Computed values

DFT-LDA gives AlSiGe2C3N (Pm, monoclinic) an average electron effective mass of 0.37 m_0.
vdW-DF-cx gives HfSn2S2Se4 (Cm, monoclinic) an average electron effective mass of 0.90 m_0.
DFT (PBEsol) predicts that HgTlN3O6 (R3, rhombohedral) has an average electron effective mass of 0.45 m_0.
DFT (PBEsol) predicts that Na3CrH6 (C2/m, monoclinic) has an average electron effective mass of 0.87 m_0.
MN15-L gives Na2CdSiS4 (I-42m, tetragonal) an average electron effective mass of 0.29 m_0.
DFT-LDA gives ZnSc2SnO6 (R3, rhombohedral) (constrained to the ZnIn2SnO6 lattice) an average electron effective mass of 0.42 m_0.
DFT-LDA predicts that ordered ZnS0.6Se0.4 (Cm, monoclinic) has an average electron effective mass of 0.12 m_0.
N12-SX gives KNaMnH6 (F-43m, cubic) an average electron effective mass of 1.77 m_0.
DFT (r2SCAN) gives Pb3Be3S2Se4 (Cm, monoclinic) an average electron effective mass of 1.13 m_0.
HISS gives KPF6 (R-3) (+5.4% shear strain between [0001] and [11-20]) an average electron effective mass of 0.59 m_0.
mBEEF predicts that C16H24B2P2 (P-1, triclinic) (at p = 2 GPa) has an average electron effective mass of 2.37 m_0.
DFT (r2SCAN) predicts that MgCd2Hg2Se5 (I-4m2, tetragonal) has an average electron effective mass of 0.07 m_0.
SCAN gives Al5PSb4 (I-4) (at 4.5 GPa) (remark: doubtful) an average electron effective mass of 0.31 m_0.
BLYP predicts that Cu2ZnSnO4 (P-1, triclinic) (chemically ordered, P-1) has an average electron effective mass of 0.45 m_0.
DFT (r2SCAN) gives Rb2NiBrCl2I (Amm2, orthorhombic) (constrained to the Rb2PdBrCl2I lattice) (remark: doubtful) an average electron effective mass of 1.13 m_0.
DFT (PBEsol) predicts that wolframite-type InVO4 (P2/c) (+2% biaxial strain in the (100) plane) (remark: doubtful) has an average electron effective mass of 2.27 m_0.